First-principles data

Q: What does r2SCAN+U give for AgFeF5 in C2/c?
A: The minimum iron–fluorine bond distance d_min is 1.90 Å and the minimum silver–fluorine bond distance d_min is 2.07 Å.

Q: What does r2SCAN+U give for Bi2FePdO6 in P21/c?
A: The minimum iron–oxygen bond distance d_min is 1.99 Å, the minimum palladium–oxygen bond distance d_min is 2.02 Å and the minimum bismuth–oxygen bond distance d_min is 2.30 Å.